DFT results

## the product complex of the gas-phase abstraction Zn(C2H5)2 + O → Zn(C2H4)(C2H5) + OH, triplet
PW6B95-D3(BJ)//ωB97X-D3(BJ) results
remark: not checked against measurements
enthalpy minus the summed enthalpies of the isolated reactants, all at 298 K: -207.2 kJ mol⁻¹

## pre-reaction complex of the gas-phase protolysis MoH3Cl + H2 → MoH4 + HCl, multiplicity = 3
PW6B95-D3(BJ)//ωB97X-D3(BJ) results
remark: not checked against measurements
enthalpy minus the summed enthalpies of the isolated reactants, all at 298 K: -41.8 kJ mol⁻¹

## entrance-channel complex of gas-phase protonolysis, NiCl2 + CH3CH(CH3)OH → Ni(CH3CH(CH3)O)Cl + HCl, multiplicity = 3
PW6B95-D3(BJ)//ωB97X-D3(BJ) results
remark: not checked against measurements
enthalpy minus the summed enthalpies of the isolated reactants, all at 298 K: -97.0 kJ mol⁻¹

## reactant complex of the gas-phase addition MoO2(acac)2 + N2H4 → MoO(NH2NH)(acac)2(OH), singlet; acac: acetylacetonate
ωB97M-V//ωB97X-D3(BJ) results
remark: not checked against measurements
enthalpy minus the summed enthalpies of the isolated reactants, all at 298 K: -34.2 kJ mol⁻¹